Calculated properties

DFT-r2SCAN predicts that a H atom occupying an O lattice site in MgO (magnesium oxide) (net charge +1 e) has a H off-site displacement Δr of 0.00 Å.
DFT-r2SCAN gives a H atom occupying an As lattice site in GaAs (gallium arsenide) (charge state +2, H relaxed off-center) a H off-site displacement Δr of 0.74 Å.